When the Ca2N2S(010) surface (C2/c) (slab thickness = 7.7 Å) is calculated with DFT-LDA, the work function φ is 3.26 eV. We ran r²SCAN on a Cr substitutional on Mg (Cr_Mg) in MgAl2O4 (magnesium aluminum oxide) (I41/amd) (substituted fraction x = 1/4) and found that its calculated largest energy gap near the Fermi level is 2.404 eV and its calculated occupied-unoccupied gap is 0.000 eV. We ran GGA-PBEsol on a Cl substitutional on I (Cl_I) (3-fold site) in CI12Zr6 (R-3) (substituted fraction x = 1/24) and found that its energy of substitution is -0.76 eV. When Hf2MoSi2Ta (Pmn21) is calculated with optB86b-vdW, the density of electronic states g(E) within roughly 0.4 eV on either side of the Fermi level is 0.304 states/eV per atom.